DFT (r2SCAN) run on an O vacancy near the interface of SiO2 on relaxed Si0.25Ge0.75(001), 4.0 Å into the amorphous SiO2 from interface 1, at a site bonded to 2 Si (remark: one site in one model; one charge is only metastable; the same calculation in HSE06 missed its lab check) finished: transition level above valence band of Si0.25Ge0.75 (+1/0) = -2.93 eV